DFT results

* SnPbZrTiO₆ (space group R3m, No. 160): revPBE+U Debye temperature from elastic constants 284.1 K
* Ta₄WC₅ (space group R3̄m, No. 166): r2SCAN meta-GGA electronic density of states near the Fermi level (within about 0.4 eV) 0.334 states/eV per atom
* GaAlNP (space group P3m1): HSE06 hybrid DFT calculated minimum direct energy gap 0.266 eV
* Ge₂Si₅C (space group I4̄, No. 82): DFT (PBE) calculated widest band gap in the vicinity of the Fermi level 0.258 eV, calculated energy gap between occupied and unoccupied states 0.258 eV
* Sn₃Ge (space group P3m1, No. 156), (112̄0)-oriented surface, 9.1-Å-thick slab passivated with hydrogen: PBE+D3(BJ) conduction band minimum below the vacuum level 3.99 eV
* Si₅Ge₃ (space group P4̄3m, No. 215): GFN1-xTB (tight binding) vt (polycrystal) 3.549 km/s, Debye temperature from elastic constants 414.9 K
* C40 NbSi2 (space group P6422), (0001) surface, 13.1 Å film: revPBE electronic density of states near the Fermi level (within about 0.2 eV) 0.649 states/eV per atom
* SnSi₂Ge₃ (space group Imm2, No. 44), (010)-oriented surface, 12.1-Å-thick slab passivated with hydrogen: DFT (PBE) calculated electronic band gap 0.69 eV
* CaAl2Si2 (space group P-3m1), (11-20) surface, 6.2 Å film: DFT (PBE) work function φ 3.91 eV
* KRb₂Bi (space group F4̄3m, No. 216): r2SCAN meta-GGA (remark: doubtful) orientationally averaged effective hole mass (harmonic average) 0.919 m_0
* zinc-blende SiGe: r2SCAN meta-GGA unit-cell parameter a 5.558 Å, theoretical density 3.897 g/cc, average nearest-neighbor distance 2.406 Å, closest contact distance among atoms other than hydrogen 2.406 Å
* BiNbTe₄ (space group Pmn2₁, No. 31), (100)-oriented surface, slab thickness = 7.6 Å: DFT (PBEsol) average nearest-neighbor distance 2.708 Å, film thickness measured between the outermost atomic centers 7.680 Å, minimum distance between any two atoms 2.590 Å